Computed values

At the RPBE level, a regular Si-O bond near the boundary between an amorphous SiO₂ layer and its amorphous InGaZnO₄ underlayer (model 2) (0.8 Å into the amorphous SiO2 from interface 2, total charge 0, reaction: Si-O + H2 → Si-H + H-O) (remark: one path at one site in one model; more than one step, with one saddle converged; no saddle lies above both ends; not checked against measurements) shows a relative energy of the transition state (zero: separated neutral site and H₂ gas molecule) of 1.57 eV.